DFT results

- Σ3 symmetric tilt grain boundary in bcc W with boundary plane (112) and tilt axis [1-10], cutoff 450 eV, 20-site bicrystal, shortest transverse dimension 2.7 Å, GBs spaced 13 Å, strained in tension along the normal at 0 K with transverse lattice vectors frozen: RPBE (remark: not checked against measurements; usually a few % past an instability) σ_ideal (peak normal tensile stress) 43.8 GPa
- perfect crystal of L12 Al3Sc, normal tension on (210) at 0 K, lateral lattice clamped, no shear, smallest repeating cell (slip-free): RPBE (remark: not checked against measurements) σ_ideal (peak normal tensile stress) 14.5 GPa
- ZrN (space group Fm-3m), in tension along [111], other stresses relaxed: DFT (r2SCAN) (remark: this method missed its lab check; in r2SCAN an instability sets in before the peak) ideal strength in tension (first peak of the true stress vs. strain curve) 94.1 GPa, ideal strength to Young's modulus ratio 0.288
- gallium nitride (space group P63mc), ordered alloy with Ge substituting for 1 of 8 Ga atoms, wurtzite-type, uncharged Ga7GeN8 cell in space group P3m1, [0001] tensile loading with all other stresses relaxed to zero: DFT-PBEsol (remark: not checked against measurements; earlier instabilities weren't tested) ideal strength in tension (first peak of the true stress vs. strain curve) 26.8 GPa, critical engineering strain εc at peak tensile stress 13.9 %, solute-induced relative change in the host's ideal strength in tension -20.1 %
- interstitial N at the Σ5 (310)[001] symmetric tilt grain boundary in bcc Mo, boundary decorated with one N atom per 0.31 nm², elongated along its normal at 0 K with the cross-section held fixed, bicrystal cell of 52 sites, smallest width 5.2 Å, interboundary distance 13 Å: RPBE (remark: not checked against measurements; a rearranged structure's, as it gave way in part first, so it may depend much on the loading steps; usually a few % past an instability) σ_ideal (peak normal tensile stress) 24.2 GPa
- CrSi2 (space group P6222), C40 structure, in tension along [2-1-10], other stresses relaxed: HSE06 on r²SCAN geometries (remark: the same calculation in r2SCAN missed its lab check) ideal tensile strength estimated at the r2SCAN peak strain 37.7 GPa
- Cu (space group Fm-3m), ordered alloy with Rh on 1 of 16 Cu sites, neutral Cu15Rh cell of symmetry Im-3m, in tension along [110], other stresses relaxed: DFT-PBEsol (remark: not checked against measurements; earlier instabilities weren't tested) ideal strength in tension (first peak of the true stress vs. strain curve) 5.96 GPa, critical engineering strain εc at peak tensile stress 7.5 %, solute-induced relative change in the host's ideal strength in tension 5.1 %